Simulation summary

Ag₃In₂Sn [P4/mmm], ε = +2.25% along [100], all other strain components zero by GGA-PBEsol (remark: doubtful) → near-Fermi-level density of states (DOS, window half-width ≈ 0.2 eV) 0.381 states/eV per atom, E(ε) − E(0) 2.946 meV atom⁻¹
hcp Ir by LDA → near-Fermi-level density of states (DOS, window half-width ≈ 0.2 eV) 1.122 states/eV per atom, average band velocity magnitude at E_F 5.633 10⁵ m/s
Co₄Pt₃Pd [Pmmm], at 12 GPa by GGA-PBEsol → near-Fermi-level density of states (DOS, window half-width ≈ 0.2 eV) 1.070 states/eV per atom, DOS spin polarization near E_F -59.12 %, maximum spin magnetic moment on a single atom 1.756 μB
MgSc7 [P-6m2], -1.2% biaxial strain in the (0001) plane by LDA → near-Fermi-level density of states (DOS, window half-width ≈ 0.2 eV) 1.900 states/eV per atom, E(ε) − E(0) 2.560 meV atom⁻¹, mean biaxial stress (tension positive) -1.467 GPa
NaLiFe2P2 [P4mm], +1% biaxial strain in the (001) plane by SCAN → near-Fermi-level density of states (DOS, window half-width ≈ 0.2 eV) 0.395 states/eV per atom
ZrTiSe4 [I-4m2], +1.5% uniaxial strain along [100] by GGA-PBE (remark: doubtful) → near-Fermi-level density of states (DOS, window half-width ≈ 0.2 eV) 0.228 states/eV per atom
Ti₂P [P-62m] by AM05 → near-Fermi-level density of states (DOS, window half-width ≈ 0.2 eV) 0.849 states/eV per atom
ordered Hf₀.₅Zr₀.₅C [P4/mmm] by r²SCAN+rVV10 → near-Fermi-level density of states (DOS, window half-width ≈ 0.2 eV) 0.121 states/eV per atom
GaAs [P6₃/mmc] by GGA-PBEsol → near-Fermi-level density of states (DOS, window half-width ≈ 0.2 eV) 0.421 states/eV per atom, average band velocity magnitude at E_F 8.563 10⁵ m/s, energy relative to zinc blende 297.9 meV atom⁻¹
SiC [R3m], at 9 GPa by GGA-PBE → near-Fermi-level density of states (DOS, window half-width ≈ 0.2 eV) 0.141 states/eV per atom
SrCaTa2O6 [I-42m] by WC → near-Fermi-level density of states (DOS, window half-width ≈ 0.2 eV) 0.273 states/eV per atom
PdFe2 [P63/mmc] by GGA-PBEsol → near-Fermi-level density of states (DOS, window half-width ≈ 0.2 eV) 1.153 states/eV per atom, DOS spin polarization near E_F -76.14 %, maximum spin magnetic moment on a single atom 2.861 μB
NiAs-type CrSb [P6₃/mmc] by r²SCAN → near-Fermi-level density of states (DOS, window half-width ≈ 0.2 eV) 0.470 states/eV per atom, average band velocity magnitude at E_F 4.491 10⁵ m/s, DOS spin polarization near E_F 74.88 %, maximum spin magnetic moment on a single atom 3.378 μB [experiment: ordered moment 2.7 μB (B8_1 (NiAs type), for Cr, given as 2S, below Neel point, neutron diffraction)]
AgSbTe2 [R-3m] by GGA-PBEsol → near-Fermi-level density of states (DOS, window half-width ≈ 0.2 eV) 0.268 states/eV per atom, average band velocity magnitude at E_F 7.178 10⁵ m/s
Pb₃C₂Ge [P3m1] by WC → near-Fermi-level density of states (DOS, window half-width ≈ 0.2 eV) 0.240 states/eV per atom
BaMnS₃ [P6₃/mmc], spin-paired calculation by PBEsol+SOC → near-Fermi-level density of states (DOS, window half-width ≈ 0.2 eV) 1.017 states/eV per atom